First-principles data

Q: What does WC give for LaPtSi (I41md)?
A: The V/N is 22 A^3/atom.

Q: What does r2SCAN+SOC give for YRuIr (Imma)?
A: The V/N is 18 A^3/atom.

Task: estimate the PBEsol result for Li2BaSnO4 (I-42m).
Answer: V/N 14 A^3/atom

Q: What does HSE06 give for ordered LaAs$_{0.5}$Sb$_{0.5}$ (P4/mmm, no. 123)?
A: The V/N is 32 A^3/atom.

Task: estimate the vdW-DF2 result for AuPS$_{2}$ (Pm, no. 6) (under biaxial strain of +2% in the (100) plane).
Answer: V/N 26 A^3/atom

Q: What does optB86b-vdW give for ZnAl$_{2}$GeN$_{4}$ (Pm, no. 6)?
A: The V/N is 11 A^3/atom.

Task: estimate the r2SCAN+rVV10 result for Hf$_{2}$TaMoS$_{4}$Se$_{4}$ (C2/m, no. 12) (remark: not the ground state).
Answer: V/N 22 A^3/atom

Q: What does HSE06 give for YCoC (P4$_{2}$/mmc, no. 131) (remark: doubtful)?
A: The V/N is 16 A^3/atom.